With DFT (PBEsol), we obtain for Au1 In1 Sr2 in Amm2, orthorhombic a bulk modulus of 33 GPa.
With MACE-MPA-0 (machine-learned potential), we obtain for AgCu7 in Fm-3m a bulk modulus of 124 GPa.
With DFT-LDA, we obtain for chalcopyrite ZnGeAs2 in I-42d, tetragonal (at 0.5 GPa) a bulk modulus of 78 GPa.
With PET-MAD-S 1.6 (machine-learned potential), we obtain for Ge1 Mg1 Se2 in P4/mmm, tetragonal a bulk modulus of 62 GPa.
With DFT (PBEsol), we obtain for Zr8NiRuGa2 in P422 a bulk modulus of 120 GPa.
Calculations on Ir1 Ta2 W2 in I4/mmm, tetragonal with HSE06 hybrid DFT yield a bulk modulus of 290 GPa.
With r2SCAN+D3(BJ), we obtain for Br1 O1 Sc1 in Pmmn, orthorhombic a bulk modulus of 38 GPa.
With DFT (PBEsol), we obtain for Fe3Ge in Pm-3m a bulk modulus of 211 GPa.
Calculations on Eu2H3I in P-3m1 with SevenNet-l3i5 (machine-learned potential) yield a bulk modulus of 40 GPa.
Calculations on Co6 Pd1 Pt1 Zr8 in P2/m, monoclinic with r2SCAN meta-GGA yield a bulk modulus of 140 GPa.
With PET-OMAD-S (machine-learned potential), we obtain for Ag3 Hf1 Zr2 in I4/mmm, tetragonal a bulk modulus of 109 GPa.
With PET-OMat-S (machine-learned potential), we obtain for B1 Ga4 P5 in R3m, rhombohedral a bulk modulus of 84 GPa.
With DFT (PBEsol), we obtain for Co2 Mg2 Sn1 in P4/mbm, tetragonal a bulk modulus of 96 GPa.
Calculations on Ag2 Al9 Cu4 in C2/m, monoclinic with PET-MAD-S 1.6 (machine-learned potential) yield a bulk modulus of 98 GPa.
With SevenNet-l3i5 (machine-learned potential), we obtain for Ba2 F2 Ni1 O2 in I4/mmm, tetragonal a bulk modulus of 75 GPa.
Calculations on Hg3 Mg1 S1 Te3 in Pmm2, orthorhombic with PET-OMAD-S (machine-learned potential) yield a bulk modulus of 42 GPa.
Calculations on Ag1 Au1 Cu2 In1 in R3m, rhombohedral with MACE-MPA-0 (machine-learned potential) yield a bulk modulus of 82 GPa.
With SevenNet-l3i5 (machine-learned potential), we obtain for Pd5 Ru4 in I4/mmm, tetragonal a bulk modulus of 198 GPa.
With DFT (PBEsol), we obtain for Ge1 Li1 Rh1 Zr1 in F-43m, cubic a bulk modulus of 148 GPa.
With DFT (PBEsol), we obtain for Fe2 O12 Te3 in P21/c, monoclinic (remark: not the ground state) a bulk modulus of 31 GPa.
With DFT (PBEsol), we obtain for Co1 H6 K2 Ni1 in P-3m1, trigonal a bulk modulus of 33 GPa.
Calculations on Ba3 O6 Sr2 Zn1 in C2, monoclinic with rigid-ion Morse (force field) yield a bulk modulus of 64 GPa.
With DFT (PBEsol), we obtain for Cr8 Pt1 in I4/mmm, tetragonal a bulk modulus of 273 GPa.
Calculations on Mg1 Se4 Zn3 in P3m1, trigonal with DFT (PBEsol) yield a bulk modulus of 60 GPa.